Calculated properties

At the transition-state theory on r2SCAN+rVV10 level, Mo(CO)6 adsorbed on a full inhibitor layer of hexafluoroacetylacetone (enol) (bound by Hhfac + NH2* → C5HO2F6* + NH3; 1.7 per nm²) on amorphous Si3N4 with 4.3 NH2 and 4.3 NH per nm² (1.16 nm² cell, gas at 10 Pa) (remark: not checked against measurements; one patch of a glass that a learned potential made; the slab has a lower form; with estimated vibrations) shows a log₁₀ of the equilibrium fractional surface coverage of the undissociated molecule at 250 °C, reactions excluded of -8.3.

At the transition-state theory on optB88-vdW//r2SCAN+rVV10 level, bis(tert-butylimido)bis(dimethylamido)molybdenum adsorbed on a full inhibitor layer of ethanol (bound by EtOH → C2H5O* + ½ H2; 6.7 per nm²) on bare (110) face of tungsten (1.48 nm² periodic slab, gas held at 10 Pa) (remark: not checked against measurements; with estimated vibrations) shows a log₁₀ of the equilibrium fractional surface coverage of the undissociated molecule at 250 °C, reactions excluded of -6.4.

At the transition-state theory on rev-vdW-DF2//r2SCAN+rVV10 level, HfCl4 adsorbed on a full inhibitor layer of 3-hexyne (bound by hexyne + H* → C6H11*; 2.5 per nm²), less one molecule per cell, on amorphous HfO2 with 6.7 OH per nm² (1.19 nm² cell, gas at 10 Pa) (remark: not checked against measurements; one patch of a glass that a learned potential made; with estimated vibrations) shows a log₁₀ of the equilibrium fractional surface coverage of the undissociated molecule at 250 °C, reactions excluded of -0.2.

According to transition-state theory on r2SCAN+rVV10, tricarbonyl(trimethylenemethane)ruthenium adsorbed on a full inhibitor layer of hexafluoroacetylacetone (enol) (bound by Hhfac → C5HO2F6* + ½ H2; 2.8 per nm²) on bare TiN(100) (1.78 nm² cell, gas at 10 Pa) (remark: not checked against measurements; its electronic state is in doubt; with estimated vibrations) has a log₁₀ of the equilibrium fractional surface coverage of the undissociated molecule at 250 °C, reactions excluded of -10.1.